Task: estimate the DFT-r2SCAN result for BiGa2Au2 (P-3m1, no. 164).
Answer: compression modulus 78 GPa

Task: estimate the DFT-r2SCAN result for LaNiGa2 (Cmmm).
Answer: compression modulus 91 GPa

Q: What does DFT-r2SCAN give for LaAu2InSi (I4mm)?
A: The compression modulus is 97 GPa.

Q: What does DFT-r2SCAN give for IrRuCrO6 (P4_2nm, no. 102)?
A: The compression modulus is 263 GPa.

Q: What does DFT-r2SCAN give for LaB3O6 (P2_1, no. 4)?
A: The compression modulus is 162 GPa.

Task: estimate the DFT-r2SCAN result for VW4C4N (Pmm2).
Answer: compression modulus 388 GPa

Task: estimate the DFT-r2SCAN result for ZrGdAs (I4/mmm, no. 139).
Answer: compression modulus 91 GPa

Task: estimate the DFT-PBE result for MnW (Pm-3m, no. 221).
Answer: compression modulus 272 GPa

Task: estimate the DFT-PBE result for Ir4Os4Co (I4/mmm, no. 139).
Answer: compression modulus 350 GPa

Task: estimate the r2SCAN+rVV10 result for AuTlS2 (P2_1/c, no. 14).
Answer: compression modulus 31 GPa

Q: What does DFT-r2SCAN give for ReMnAl2 (P4mm)?
A: The compression modulus is 153 GPa.

Task: estimate the r2SCAN+rVV10 result for HgKAs (P6_3/mmc, no. 194).
Answer: compression modulus 32 GPa

Q: What does DFT-PBE give for CrFeCoB4 (Imm2)?
A: The compression modulus is 297 GPa.

Task: estimate the DFT-PBE result for IrZrP (Pnma, no. 62).
Answer: compression modulus 219 GPa

Q: What does DFT-r2SCAN give for Mg6ScGd (Fm-3m, no. 225)?
A: The compression modulus is 42 GPa.

Q: What does DFT-r2SCAN give for BiGa2Ni2Mg (P-3m1, no. 164)?
A: The compression modulus is 46 GPa.

Task: estimate the DFT-r2SCAN result for RhGeS (P2_1/c, no. 14).
Answer: compression modulus 144 GPa

Task: estimate the r2SCAN+rVV10 result for Rb2Si2O5 (P2_1/c, no. 14).
Answer: compression modulus 30 GPa

Task: estimate the DFT-r2SCAN result for V4GeSiC2 (P-6m2).
Answer: compression modulus 209 GPa

Task: estimate the DFT-r2SCAN result for Yb3Tl (Pm-3m).
Answer: compression modulus 34 GPa

Task: estimate the DFT-PBE result for Heusler GaZrNi2 (Fm-3m, no. 225).
Answer: compression modulus 152 GPa

Task: estimate the r2SCAN+rVV10 result for Cu3LiS2 (Ibam, no. 72).
Answer: compression modulus 52 GPa

Task: estimate the r2SCAN+rVV10 result for GaO (P6_3/mmc, no. 194).
Answer: compression modulus 67 GPa

Task: estimate the DFT-r2SCAN result for Gd2NiAu (Amm2).
Answer: compression modulus 82 GPa